DFT results

| compound | system | theory | remark | result |
|---|---|---|---|---|
| Sr-doped, O-deficient tetragonal HfO$_{2}$ (P42/nmc) with Sr on 3.12% of cation sites and compensating vacancies on 1.56% of O sites | lattice-matched to the polar phase's (111) plane under +3% biaxial strain, own minimum-energy orientation, cation disorder from a single Hf$_{31}$SrO$_{63}$ SQS | r2SCAN+rVV10 | the tetragonal cell is distorted, and is tetragonal only on average | mean q$_{B}$(Sr) 1.60 e; mean q$_{B}$(Hf) 2.73 e; mean q$_{B}$(O) -1.37 e |
| monoclinic ZrO$_{2}$, space group P21/c, doped with strontium (6.25% of cation sites) and containing 3.12% compensating oxygen vacancies | lattice-matched to the polar phase's (001) plane under -2% biaxial strain, own minimum-energy orientation, cation disorder from a single Zr$_{30}$Sr$_{2}$O$_{62}$ SQS | r2SCAN+rVV10 | - | mean q$_{B}$(Sr) 1.59 e; mean q$_{B}$(Zr) 2.67 e; mean q$_{B}$(O) -1.34 e |
| monoclinic (P21/c) ZrO2 with Sr on 3.12% of the cation sites and compensating vacancies on 1.56% of the O sites | clamped to the polar phase's (111) plane at +3% biaxial strain, in its own lowest orientation, one quasi-random Zr31SrO63 cell | r2SCAN+rVV10 | - | mean q$_{B}$(Sr) 1.59 e; mean q$_{B}$(Zr) 2.68 e; mean q$_{B}$(O) -1.34 e |
| monoclinic Hf$_{0.5}$Zr$_{0.5}$O$_{2}$, space group P21/c, doped with strontium (3.12% of cation sites) and containing 1.56% compensating oxygen vacancies | lattice-matched to the polar phase's (001) plane under -2% biaxial strain, own minimum-energy orientation, cation disorder from a single Zr$_{16}$Hf$_{15}$SrO$_{63}$ SQS | r2SCAN+rVV10 | - | mean q$_{B}$(Sr) 1.59 e; mean q$_{B}$(Hf) 2.71 e; mean q$_{B}$(Zr) 2.67 e; mean q$_{B}$(O) -1.35 e |